Crystal  Functional  Remark  Vacancy formation energy of Cu [eV]  Formation energy of the Cu self-interstitial atom (SIA) [eV]
Cu self-diffusion along the Σ3 (111)[1-10] symmetric tilt grain boundary in fcc Cu  r²SCAN  this method missed its lab check  1.17  3.47